Computed values

## indium selenide bromide (P6₃mc, no. 186)
DD-r2SCANH results
theoretical band gap: 3.06 eV

## Zr₂Nb₂Ta₄SiGe₃ (I4mm, no. 107), -0.8% uniaxial strain along [001]
DFT-PBEsol results
atomic volume: 17.3 Å³/atom

## In₂Al₄AsPSb₄ (Cm, no. 8)
DFT (LDA) results
remark: doubtful: it includes the strain energy of another functional's geometry
enthalpy of formation: -0.16 eV per atom

## NbPt₂SSe₅ (P3m1, no. 156), at 1 GPa
HSE06+D3(BJ) results
theoretical band gap: 0.00 eV

## intermetallic MgPd₅In₂ (I4/mmm, no. 139)
DFT-HSE06 results
theoretical band gap: 0.00 eV

## WSnO₄ (tungsten tin oxide) (Pnna, no. 52), +1.5% shear strain between [001] and [100]
DFT-PBEsol results
conduction-band effective mass: 1.71 m_e

## Cd3HgSe4 (R3m)
DFT-HSE06 results
theoretical band gap: 0.91 eV

## intermetallic Ni₂RhAl₅ (Imm2, no. 44)
SevenNet-l3i5 (machine-learned potential) results
compression modulus: 154 GPa